1. BPO4 (#1): GGA-PBEsol (remark: doubtful) hole conductivity effective mass (directional harmonic mean) 4.710 mₑ
2. Li2TaNbS6 (#146): r²SCAN hole conductivity effective mass (directional harmonic mean) 0.719 mₑ
3. Zn2HfSnO6 (#146): GGA-PBEsol (remark: doubtful) hole conductivity effective mass (directional harmonic mean) 3.917 mₑ
4. GaVO4 (#65): rSCAN hole conductivity effective mass (directional harmonic mean) 1.734 mₑ
5. SnO (#64): DFT-LDA hole conductivity effective mass (directional harmonic mean) 0.965 mₑ
6. BaSrHf2O6 (#123), +2% [110] uniaxial strain: GGA-PBE (remark: doubtful) hole conductivity effective mass (directional harmonic mean) 1.316 mₑ
7. In2GaAlP4 (#160): GGA-PBEsol hole conductivity effective mass (directional harmonic mean) 0.215 mₑ
8. NaLi6BiO6 (R-3m): GGA-PBEsol hole conductivity effective mass (directional harmonic mean) 1.655 mₑ
9. beta-tridymite SiO2 (P63/mmc), +2.4% uniaxial strain along [11-20], other dimensions held: LAK (remark: doubtful) hole conductivity effective mass (directional harmonic mean) 1.519 mₑ
10. CuZnSn4O10 (#38): r²SCAN hole conductivity effective mass (directional harmonic mean) 3.725 mₑ, largest single-site spin moment (m_max) 0.680 μ_B
11. InS (#12): r2SCAN+rVV10 hole conductivity effective mass (directional harmonic mean) 0.380 mₑ
12. CaYGaO4 (#107): GGA-PBEsol hole conductivity effective mass (directional harmonic mean) 1.401 mₑ